DFT results

Task: estimate the LDA result for an In atom occupying an Al lattice site (site 2 of 2) in Al$_4$Zr$_2$C$_5$ (#166) (doped with 25% indium).
Answer: DOS near E$_F$ (about ±0.4 eV) 0.152 states/eV per atom

Task: estimate the r2SCAN+D3(BJ) result for a Ti atom occupying a Ni lattice site in O1-nickel dioxide (1/9 substitution).
Answer: substitution energy -6.14 eV

Q: What does HSE06 give for a Mg atom occupying an In lattice site (site 1 of 3) in Pt$_3$In$_2$ (#194) (1/16 substitution) (remark: doubtful: it includes the strain energy of another functional's geometry)?
A: The substitution energy is -0.24 eV.

Task: estimate the mBEEF result for the (11-20) surface of RbPbTlBr6 (P312) (3.8 Å film).
Answer: IP 7.06 eV